{"compound": "scission of surface-bound Ru(C2H5)(CO)2 into surface-bound Ru(C2H5)(CO) and CO on Ru(10-11)", "method": "rev-vdW-DF2", "remark": "this method puts whole depositions too far uphill", "energy change of the surface reaction, each species adsorbed on its own [eV]": -0.13}